Relaxed structures from a DFT study of C on Si's site near the interface of SiO2 on the polar faces of 4H-SiC (model 3)

They can include metastable forms and reference structures, such as a clean host or a free molecule. Learned potentials proposed many of the starting structures, and made any amorphous part.

A periodic cell (C183H16O124Si237), relaxed in HSE06:
560
Lattice="10.6704 11.089 0 -11.524 11.089 0 -0.2774 0.1456 26.3739" pbc="T T T"
C 4.113 4.494 0.617
C 3.27 7.483 0.599
C 3.686 15.584 0.616
C 2.841 18.575 0.599
C -0.973 3.015 0.743
C -5.594 9.647 0.695
C 5.503 9.644 0.695
C -3.496 11.879 0.685
C 7.6 11.878 0.685
C -6.5 12.615 0.715
C 4.596 12.615 0.715
C -1.4 14.103 0.745
C -4.395 14.855 0.688
C 6.702 14.856 0.688
C 0.033 0.055 0.761
C 1.952 2.183 0.761
C 1.151 5.222 0.762
C -1.806 5.97 0.806
C -4.791 6.712 0.775
C 6.306 6.71 0.775
C 0.329 8.174 0.805
C -2.591 8.982 0.831
C 8.508 8.979 0.824
C -8.69 10.413 0.848
C 2.406 10.413 0.844
C -0.394 11.144 0.761
C 1.523 13.273 0.765
C 0.72 16.31 0.763
C -2.233 17.058 0.803
C -0.098 19.26 0.81
Si -2.255 4.245 1.333
Si 2.863 5.741 1.281
Si -6.092 7.943 1.314
Si 5.005 7.938 1.317
Si -6.914 10.887 1.3
Si 4.181 10.885 1.295
Si -1.757 12.355 1.289
Si 9.34 12.355 1.288
Si -4.792 13.118 1.321
Si 6.304 13.118 1.321
Si -7.816 13.84 1.25
Si 3.28 13.841 1.251
Si -2.682 15.333 1.332
Si -5.683 16.071 1.313
Si 5.414 16.072 1.314
Si 2.432 16.83 1.278
Si 0.721 3.499 1.351
Si -0.109 6.458 1.382
Si -3.074 7.207 1.362
Si 2.025 8.659 1.384
Si -0.873 9.447 1.419
Si -3.928 10.186 1.383
Si 7.171 10.182 1.377
Si 0.292 14.589 1.358
Si -0.539 17.543 1.387
Si -3.501 18.294 1.36
Si 1.598 19.749 1.387
Si -1.3 20.535 1.419
Si -9.904 11.635 1.634
Si 1.193 11.634 1.634
C 0.743 3.499 3.24
C -2.248 4.239 3.225
C 2.887 5.731 3.193
C -3.086 7.219 3.244
C -6.093 7.944 3.209
C 5.005 7.936 3.214
C 7.162 10.162 3.247
C -6.929 10.891 3.215
C 4.164 10.886 3.208
C -1.799 12.365 3.21
C 9.298 12.366 3.209
C -4.8 13.114 3.207
C 6.295 13.112 3.208
C -7.806 13.851 3.175
C 3.288 13.851 3.176
C 0.31 14.59 3.25
C -2.677 15.326 3.224
C -5.668 16.067 3.201
C 5.425 16.071 3.203
C 2.452 16.82 3.189
C -3.512 18.305 3.241
C -0.099 6.46 3.263
C 2.038 8.665 3.269
C -0.923 9.427 3.294
C -3.938 10.169 3.256
C -0.532 17.544 3.27
C 1.61 19.756 3.272
C -1.351 20.516 3.293
C -9.914 11.633 3.422
C 1.183 11.632 3.423
Si 2.455 4.002 3.836
Si -3.527 5.478 3.844
Si -3.09 13.6 3.843
Si 8.007 13.6 3.843
Si -6.09 14.345 3.825
Si 5.003 14.346 3.826
Si 2.023 15.092 3.839
Si -3.953 16.563 3.843
Si 4.151 17.307 3.839
Si 0.306 1.795 3.913
Si -0.537 4.737 3.867
Si 4.589 6.207 3.852
Si 1.611 6.943 3.88
Si -1.374 7.697 3.887
Si -4.379 8.437 3.858
Si 6.719 8.432 3.855
Si -7.358 9.172 3.872
Si 3.741 9.166 3.87
Si -2.221 10.653 3.88
Si 8.875 10.654 3.879
Si -5.224 11.4 3.868
Si 5.87 11.387 3.852
Si -8.184 12.139 3.893
Si 2.914 12.136 3.893
Si -0.12 12.882 3.915
Si -0.977 15.822 3.883
Si 1.177 18.033 3.881
Si -1.803 18.786 3.887
Si 0.766 9.885 3.953
Si 0.337 20.976 3.952
C 2.46 4 5.735
C -3.525 5.48 5.738
C -4.379 8.437 5.75
C 6.72 8.428 5.745
C 5.872 11.383 5.743
C -3.089 13.601 5.736
C 8.005 13.604 5.739
C -6.084 14.345 5.719
C 5.008 14.347 5.723
C 2.024 15.09 5.74
C -3.949 16.565 5.733
C 4.154 17.309 5.734
C 0.317 1.789 5.79
C -0.527 4.741 5.758
C 4.605 6.197 5.76
C 1.618 6.947 5.77
C -1.377 7.695 5.775
C -7.359 9.181 5.765
C 3.743 9.166 5.763
C 0.762 9.898 5.823
C -2.228 10.648 5.768
C 8.866 10.649 5.768
C -5.219 11.411 5.773
C -8.198 12.137 5.775
C 2.901 12.132 5.777
C -0.109 12.875 5.791
C -0.982 15.822 5.789
C 1.176 18.039 5.771
C -1.808 18.786 5.773
C 0.331 20.991 5.822
Si 0.756 3.515 6.386
Si -2.237 4.246 6.358
Si 2.897 5.714 6.382
Si -0.092 6.464 6.391
Si -3.091 7.206 6.369
Si -6.086 7.941 6.375
Si 5.02 7.925 6.377
Si 2.044 8.665 6.414
Si -0.953 9.415 6.415
Si 7.155 10.148 6.371
Si -3.942 10.161 6.377
Si -6.923 10.905 6.389
Si 4.172 10.889 6.385
Si -9.916 11.644 6.405
Si 1.183 11.64 6.407
Si -1.813 12.373 6.382
Si 9.282 12.375 6.385
Si 6.292 13.112 6.35
Si -4.792 13.153 6.385
Si -7.784 13.864 6.367
Si 3.307 13.863 6.371
Si 0.316 14.603 6.392
Si -2.704 15.321 6.393
Si -5.629 16.043 6.384
Si 5.434 16.076 6.351
Si 2.454 16.811 6.379
Si -0.535 17.55 6.395
Si -3.518 18.289 6.365
Si 1.611 19.76 6.413
Si -1.384 20.505 6.413
C -2.227 4.253 8.237
C 6.288 13.109 8.231
C -7.795 13.861 8.243
C 5.431 16.078 8.235
C -3.509 18.296 8.243
C 0.763 3.514 8.273
C 2.922 5.709 8.267
C -0.077 6.472 8.278
C -3.083 7.216 8.25
C -6.088 7.942 8.26
C 5.026 7.895 8.261
C 2.043 8.668 8.3
C -0.949 9.42 8.302
C 7.157 10.138 8.256
C -3.946 10.179 8.258
C -6.913 10.922 8.265
C 4.167 10.879 8.264
C -9.919 11.645 8.296
C 1.178 11.641 8.298
C -1.804 12.365 8.252
C 9.287 12.371 8.258
C -4.753 13.31 8.295
C 3.293 13.861 8.25
C 0.294 14.608 8.276
C -2.855 15.279 8.301
C -5.509 15.93 8.3
C 2.447 16.813 8.266
C -0.546 17.543 8.279
C 1.606 19.766 8.299
C -1.381 20.509 8.301
Si -3.944 3.756 8.831
C -4.368 14.843 8.831
Si 2.042 2.283 8.916
Si -0.951 3.006 8.871
Si 1.2 5.233 8.911
Si -1.793 5.985 8.877
Si -4.789 6.718 8.864
Si 3.318 7.427 8.921
Si 0.335 8.194 8.945
Si -2.655 8.934 8.918
Si 5.452 9.638 8.882
Si -5.65 9.671 8.88
Si -8.633 10.414 8.913
Si 2.46 10.398 8.915
Si -0.534 11.146 8.928
Si 10.562 11.147 8.928
Si -3.514 11.927 8.861
Si 7.578 11.871 8.858
Si 4.571 12.621 8.868
Si -6.497 12.676 8.87
Si 1.594 13.373 8.917
Si -1.435 14.088 8.874
Si -7.323 15.548 8.889
Si 3.72 15.578 8.885
Si 0.739 16.326 8.91
Si -2.273 17.043 8.88
Si -5.183 17.754 8.867
Si 2.878 18.529 8.92
Si -0.108 19.278 8.943
Si -3.08 20.004 8.917
C -4.366 14.842 10.466
C -0.949 2.994 10.748
C -3.936 3.756 10.692
C -4.779 6.718 10.738
C -3.515 11.858 10.721
C 7.575 11.859 10.727
C -6.537 12.627 10.742
C 4.565 12.623 10.749
C -1.376 14.075 10.742
C -5.2 17.808 10.733
C -0.115 0.067 10.836
C 4.141 4.485 10.77
C 1.179 5.243 10.806
C -1.777 5.986 10.759
C 3.302 7.431 10.826
C -2.64 8.907 10.827
C 5.444 9.648 10.763
C -5.654 9.654 10.761
C -8.642 10.41 10.803
C 2.456 10.406 10.807
C -0.541 11.155 10.835
C -9.479 13.38 10.821
C 1.615 13.379 10.821
C 3.716 15.579 10.774
C 0.746 16.332 10.805
C -2.208 17.079 10.752
C 2.871 18.524 10.825
C -3.068 19.994 10.827
C 0.339 8.211 10.861
C -0.092 19.3 10.858
Si -4.799 13.128 11.203
Si -2.661 15.332 11.234
Si -5.638 16.063 11.229
Si -2.217 4.25 11.3
Si -5.225 4.988 11.294
Si 6.293 13.111 11.272
Si 0.739 3.518 11.403
Si -3.074 7.162 11.427
Si -6.074 7.922 11.379
Si 5.028 7.916 11.376
Si -3.941 10.142 11.371
Si 7.155 10.139 11.377
Si -6.926 10.898 11.375
Si 4.173 10.891 11.384
Si 1.179 11.65 11.431
Si -9.918 11.652 11.43
Si -1.858 12.383 11.418
Si 9.238 12.384 11.419
Si 0.306 14.605 11.398
Si -3.5 18.248 11.426
Si 2.874 5.701 11.465
Si -0.084 6.48 11.456
Si -9.049 8.701 11.48
Si 2.053 8.697 11.486
Si -0.947 9.44 11.508
Si -7.763 13.869 11.461
Si 3.332 13.87 11.46
Si 2.442 16.793 11.466
Si -0.517 17.569 11.451
Si -1.376 20.529 11.507
C -4.802 13.112 13.018
C -2.188 4.262 13.121
C -5.242 4.995 13.107
C 6.287 13.091 13.08
C -2.632 15.346 13.063
C -5.654 16.069 13.05
C -6.069 7.888 13.249
C 5.034 7.881 13.247
C -3.955 10.119 13.243
C 7.142 10.114 13.249
C 0.71 3.527 13.281
C -6.902 10.896 13.256
C 4.194 10.886 13.267
C -9.916 11.687 13.311
C 1.18 11.685 13.311
C -1.915 12.398 13.338
C 9.182 12.398 13.344
C 0.276 14.614 13.275
C -3.494 18.198 13.345
C 2.87 5.68 13.423
C -0.058 6.495 13.373
C -3.069 7.114 13.351
C -9.015 8.733 13.41
C 2.086 8.728 13.42
C -7.725 13.878 13.435
C 3.367 13.878 13.437
C 2.436 16.773 13.422
C -0.49 17.582 13.37
C -0.941 9.468 13.468
C -1.368 20.556 13.465
Si -5.191 11.447 13.726
Si 0.239 1.804 13.828
Si -2.817 2.663 13.843
Si 4.648 6.131 13.822
Si -4.357 8.361 13.825
Si 6.745 8.354 13.822
Si 5.901 11.427 13.762
Si -0.19 12.892 13.826
Si -3.245 13.754 13.808
Si -5.869 14.397 13.838
Si -3.988 16.355 13.83
Si 4.205 17.236 13.849
Si -0.582 4.769 13.878
Si -3.562 5.272 13.863
Si -7.239 9.173 13.94
Si 3.862 9.161 13.95
Si -8.16 12.121 13.905
Si 2.935 12.119 13.906
Si 5.221 14.398 13.871
Si -1.028 15.852 13.85
Si 2.392 3.919 14.026
Si 1.655 7.003 14.025
Si -1.381 7.691 14.001
Si -2.32 10.67 13.982
Si 8.779 10.667 13.984
Si 1.957 15.011 14.022
Si 1.225 18.097 14.019
Si -1.81 18.778 13.999
Si -10.289 10.002 14.053
Si 0.81 10.002 14.057
C -4.361 14.824 15.049
C -3.936 3.738 15.084
O -5.05 11.702 15.337
O 0.09 1.876 15.439
O 4.892 5.908 15.43
O -4.392 8.26 15.449
O 6.721 8.253 15.445
O 6.033 11.648 15.377
O -0.336 12.963 15.436
O -0.885 4.843 15.51
O -6.243 5.944 15.459
H -1.401 7.66 15.483
O -8.099 11.934 15.526
O 2.996 11.94 15.529
O -1.359 15.911 15.481
H -1.829 18.747 15.481
O 4.241 9.134 15.579
O -6.869 9.157 15.569
O -2.643 10.688 15.614
O 8.462 10.676 15.618
O 2.051 3.638 15.656
O 1.767 7.209 15.661
O -10.083 10.254 15.698
O 1.015 10.258 15.701
O 1.618 14.735 15.652
O 1.361 18.316 15.652
H -4.359 14.817 16.133
H -3.933 3.732 16.168
Si -3.993 11.127 16.416
Si 7.117 11.094 16.439
Si 1.015 2.655 16.502
Si 5.565 8.732 16.468
Si -5.551 8.756 16.463
Si 0.584 13.75 16.497
Si -9.126 11.264 16.579
Si 1.968 11.272 16.582
Si 4.73 6.025 17.026
Si -0.574 4.892 17.094
Si -1.028 15.984 17.063
Si 4.277 17.147 17.054
Si 1.876 6.76 17.212
O -4.817 9.979 17.23
Si 1.431 17.86 17.203
O 6.306 9.938 17.257
O -9.818 12.545 17.316
O 1.275 12.554 17.317
O 3.193 5.876 17.437
O -3.62 12.298 17.445
O 0.141 16.989 17.428
O 0.008 3.436 17.496
O 0.607 5.872 17.491
O -5.893 7.547 17.478
O 5.237 7.506 17.466
O 7.495 12.268 17.461
O -0.425 14.541 17.481
O 2.741 16.973 17.464
O -8.384 10.539 17.803
O 2.715 10.55 17.804
O -6.015 15.922 17.765
O 5.073 15.965 17.791
O -1.755 5.502 18.024
O -2.198 16.584 18.014
O 1.849 7.841 18.416
O 1.396 18.932 18.412
Si -3.916 12.748 18.945
Si 7.181 12.75 18.947
O -4.479 14.259 19.005
O 6.607 14.258 18.965
Si -5.793 15.183 19.182
Si 5.307 15.191 19.186
Si -1.462 6.281 19.443
O -0.566 7.648 19.422
Si -8.514 10.533 19.416
Si 2.588 10.541 19.417
Si -1.898 17.359 19.435
O -1.006 18.73 19.424
O -7.048 14.259 19.617
O 4.05 14.27 19.623
Si 0.933 8.215 19.713
O -4.989 11.764 19.669
O 6.109 11.773 19.681
Si 0.49 19.304 19.715
O -9.933 9.825 19.828
O 1.172 9.826 19.827
O -2.521 12.667 19.765
O 8.57 12.697 19.779
O -7.261 9.619 19.908
O 3.842 9.629 19.911
O -2.912 6.708 19.992
O -3.346 17.781 19.989
O -8.457 12.029 20.055
O 2.641 12.037 20.055
O -5.077 5.208 20.325
O -5.537 16.316 20.301
O -0.692 5.187 20.371
O -1.12 16.266 20.358
O -5.225 7.857 20.509
O 5.882 7.875 20.503
Si -7.671 13.269 20.75
Si -4.309 6.554 20.775
Si 3.425 13.277 20.752
Si -4.749 17.645 20.766
Si -6.317 8.934 21.029
Si 4.784 8.943 21.03
O 1.379 7.627 21.166
O 0.942 18.716 21.167
Si -5.238 11.687 21.279
Si 5.856 11.696 21.29
Si -2.46 12.751 21.371
Si 8.629 12.774 21.385
O -5.504 10.157 21.73
O 5.591 10.166 21.739
O -6.491 12.626 21.654
O 4.602 12.635 21.66
O -8.585 14.146 21.747
O 2.505 14.152 21.745
O -1.659 3.176 21.822
Si -0.734 4.491 21.825
O -2.069 14.24 21.801
Si -1.164 15.568 21.812
O -7.283 8.145 22.044
O 3.823 8.14 22.041
O -1.407 11.712 22.005
O 9.688 11.737 22.014
O -3.916 12.324 21.961
O 7.176 12.335 21.974
O 2.808 5.704 22.098
O 2.376 16.799 22.099
Si 2.485 7.281 22.298
O -4.412 17.458 22.342
Si 2.049 18.375 22.3
O 0.711 4.145 22.427
O -3.965 6.379 22.351
O 0.279 15.243 22.43
Si 2.309 4.257 22.619
Si 1.878 15.351 22.62
O -1.447 5.535 22.809
O -1.9 16.6 22.79
O -2.331 9.616 23.287
O 8.759 9.633 23.282
Si -2.842 5.985 23.433
Si -3.283 17.073 23.421
Si -1.595 11.049 23.459
Si 9.499 11.062 23.461
O 2.036 7.598 23.86
O 1.602 18.694 23.862
O -11.226 11.048 24.131
O -0.128 11.049 24.131
O 2.707 4.188 24.204
O 2.282 15.279 24.203
O -2.443 7.264 24.316
O -2.86 18.358 24.283
Si -3.031 8.732 24.445
Si -3.453 19.822 24.436
O -3.35 4.907 24.494
O -4.637 8.634 24.544
O 6.467 8.626 24.549
O -2.51 11.901 24.471
O 8.589 11.913 24.479
O -3.796 16.018 24.502
O -6.26 15.192 24.632
O 4.842 15.212 24.629
O -7.129 9.106 24.705
O 3.973 9.099 24.703
O -5.15 11.113 24.692
O 5.953 11.102 24.692
O -4.366 13.524 24.681
O 6.707 13.516 24.683
O 4.079 6.393 24.776
O 3.646 17.489 24.776
Si 3.909 4.812 25.121
Si -7.926 7.73 25.062
Si 3.176 7.723 25.061
Si 3.481 15.908 25.12
Si -5.71 9.679 25.215
Si 5.391 9.67 25.215
Si -3.936 12.081 25.206
Si 7.158 12.081 25.208
Si -4.775 14.965 25.21
Si 6.323 14.965 25.209
Si -10.704 11.489 25.583
Si 0.392 11.491 25.583
O 1.362 1.969 25.735
O 0.932 13.061 25.739
O -2.549 9.412 25.821
O 8.561 9.401 25.815
O -9.356 10.557 25.813
O 1.74 10.559 25.81
H -1.216 3.184 26.02
H 0.822 5.362 26.038
H -6.772 12.741 25.992
H 4.324 12.744 25.991
H -1.638 14.272 26.022
H 0.386 16.446 26.04
H -2.053 6.136 26.091
H -5.05 6.86 26.055
H 6.047 6.859 26.054
H 0.05 8.33 26.082
H -2.477 17.224 26.088
H -0.377 19.412 26.088
